Computed values

4H-silicon carbide, F–vacancy defect pair (F<sub>C</sub>–Va<sub>C</sub>), 4H polytype, charge state +2, S = 1/2, both on quasi-cubic C sites, approximately C1 symmetry
functional: HSE06
total carbon spin population: 0.34 electrons
total fluorine spin population: 0.00 electrons
total silicon spin population: 0.67 electrons

alpha-quartz silica in No. 154, C–Cu defect pair (C<sub>Si</sub>–Cu<sub>i</sub>), q = +2, S = 1/2, approximately C1 symmetry
functional: r2SCAN on HSE06 geometries
total carbon spin population: 0.00 electrons
total copper spin population: 0.66 electrons
total oxygen spin population: 0.34 electrons
total silicon spin population: 0.00 electrons